First-principles data

| compound | symmetry | case | method | remark | highest phonon wavenumber at q = 0 (without LO–TO splitting) [1/cm] |
|---|---|---|---|---|---|
| Ca<sub>4</sub>Po<sub>3</sub>Te | Pm-3m | +2.4% (001) biaxial strain | PBEsol | without LO-TO splitting | 170 |
| SnGeSiO6 | P312 | -3% biaxial strain in the (0001) plane | SevenNet-l3i5 (machine-learned potential) | without LO-TO splitting | 766 |
| VGe<sub>2</sub> | P6<sub>2</sub>22 | - | HSE06 | without LO-TO splitting | 297 |
| Y<sub>2</sub>Sc<sub>6</sub>N | Fm-3m | - | PBEsol | without LO-TO splitting | 400 |